DFT results

Task: estimate the r2SCAN+D3(BJ) result for a (11-20)-oriented 4H-silver surface (space group #194) (film thickness 4.3 Å).
Answer: specific surface energy 1.42 J/m²
Measurements on Ag (Fm-3m) find a mean surface energy of 1.14 J/m² (crystal-vapor).